DFT results

Crystal & Space group & Case & Theory & Remark & Result \\
\hline
Ge$_4$RuP$_4$ & P1 & -1.5% [100] uniaxial strain & DFT-PBEsol & - & hole mass (harmonic mean over directions) 1.180 m_e; energy relative to the unstrained cell 1.822 meV/atom; uniaxial stress, positive in tension -2.088 GPa \\
C$_2$H$_4$N$_2$S$_2$ & P2$_1$/c & pressure: 1 GPa & r2SCAN+D4 & doubtful & hole mass (harmonic mean over directions) 2.555 m_e \\
TiSiC$_2$ & P6$_3$mc & - & DFT-PBEsol & - & hole mass (harmonic mean over directions) 0.739 m_e; shear modulus (Hill average) 76.13 GPa; Young's modulus (Hill average) 201.0 GPa; elastic constant C11 342.9 GPa; elastic constant C12 124.5 GPa \\
ordered Hf$_{0.5}$Zr$_{0.5}$Mo$_2$O$_8$ & C2/m & +1% [100] uniaxial strain & DFT (r2SCAN) & doubtful & hole mass (harmonic mean over directions) 2.282 m_e \\
C$_{30}$H$_{18}$ & C2/c & pressure: 8 GPa & non-SCC DFTB+LJ (tight binding) & - & hole mass (harmonic mean over directions) 2.451 m_e \\
Pb$_2$Sb$_2$Te$_3$S$_2$ & Cm & - & DFT (r2SCAN) & - & hole mass (harmonic mean over directions) 0.176 m_e \\
C$_{14}$H$_8$N$_2$Se$_3$ & Pca2$_1$ & pressure: 8 GPa & r2SCAN+D4 & - & hole mass (harmonic mean over directions) 1.060 m_e \\
ordered CdHf$_{0.5}$Ti$_{0.5}$O$_3$ & R3 & +3% [0001] uniaxial strain & DFT-PBEsol & doubtful & hole mass (harmonic mean over directions) 1.681 m_e \\